Calculations on the dilute limit of Al doping in CrSi2-type Ge₂Ta with r2SCAN yield a heat of solution of Al on Ta's site of 2.02 eV, a heat of solution of Al on Ta's site at saturation of 2.29 eV, a change of volume by one atom of Al on Ta's site of 2.3 Å³ and a binding energy of Al on Ta's site with a vacancy of 0.43 eV.